formula; space group; system; theory; frequency at 50% cumulative lattice thermal conductivity [cm-1]; frequency at 90% cumulative lattice thermal conductivity [cm-1]
niobium(II) oxide; Pm3̄m; 300 K; r²SCAN; 161; 241
YHfSbO₆; P3̄1c; 600 K; r²SCAN; 61; 187